Compound & Symmetry & System & Theory & Isotropic surface stress f (tensile positive) [N/m] \\
\hline
FeCo$_{3}$Ga$_{2}$ & P$\bar{3}$m1, No. 164 & (10$\bar{1}$0) slab, FeCo$_{2}$Ga termination above Co$_{2}$Ga$_{2}$ & r2SCAN & 1.5 \\
Pd5AgP & P4/mmm & (100) surface, ending in half a plane of Pd2Ag over Pd3P & r2SCAN & 1.8 \\
ScIr$_{3}$B$_{2}$ & P6/mmm, No. 191 & (11$\bar{2}$1) slab, half a plane of Ir termination above ScIr$_{2}$B$_{2}$ & r2SCAN & 5.5 \\
AgPtAsS2 & Cmc21 & (010) surface, ending in Ag over S & r2SCAN & -0.7 \\
YCu2Si2 & I4/mmm & (101) surface, ending in half a plane of Y over Cu & r2SCAN & 0.7 \\
Sr$_{2}$GeN$_{2}$ & P4$_{2}$/mbc, No. 135 & (100) slab, Ge termination above N & r2SCAN & 0.9 \\
MgAg$_{2}$In & Fm$\bar{3}$m, No. 225 & (110) slab, MgAg$_{2}$In termination above MgAg$_{2}$In & r2SCAN & 2.0 \\
CH$_{5}$B$_{9}$Br$_{5}$Cs & P4/nmm, No. 129 & (101) slab, H termination above H & r2SCAN+rVV10 & 0.0 \\
CaAu$_{2}$ & Imma, No. 74 & (001) slab, Ca termination above 2 Au & r2SCAN & 0.7 \\
Sb$_{3}$Se$_{4}$ & R$\bar{3}$m, No. 166 & (10$\bar{1}$1) slab, Se termination above Sb, Se and Sb & r2SCAN+rVV10 & 0.7 \\
Ru2TiSi & Fm-3m & (110) surface, ending in Ru2TiSi over Ru2TiSi & r2SCAN & 3.5 \\
A15 Nb$_{3}$Bi & - & (100) slab, half a plane of Nb termination above Nb$_{2}$Bi & r2SCAN & 2.3 \\
Ba2NbO4 & I4/mmm & (103) surface, ending in half a plane of O over O and Ba & r2SCAN & -0.7 \\
Mo3S3I & R-3 & (10-11) surface, ending in S over I & r2SCAN & 0.2 \\
C$_{12}$H$_{8}$Cl$_{2}$N$_{4}$Ni & P2$_{1}$/c, No. 14 & (001) slab, N termination above C & r2SCAN+rVV10 & -0.1 \\
BaPd2Sb2 & I4/mmm & (001) surface, ending in half a plane of Ba over Sb & r2SCAN+rVV10 & 0.9 \\